Within r2SCAN+rVV10, the strontium magnesium molybdenum sulfide SrMgMo$_{6}$S$_{8}$ (space group P1, triclinic) is found to have a crystallographic density D$_{x}$ of 5.19 g/cm^3, an energy above the lowest-energy combination of other phases of 22 meV/atom and an E$_{coh}$ of 5.11 eV atom⁻¹.
the scandium titanium nickel antimonide Sc$_{3}$Ti$_{2}$NiSb$_{3}$ (space group P6$_{3}$/mcm, hexagonal) (NM calculation) was studied in r2SCAN+rVV10, where its crystallographic density D$_{x}$ equals 6.31 g/cm^3, its E$_{coh}$ equals 4.73 eV atom⁻¹ and its density of states at the Fermi energy equals 0.676 per eV per atom.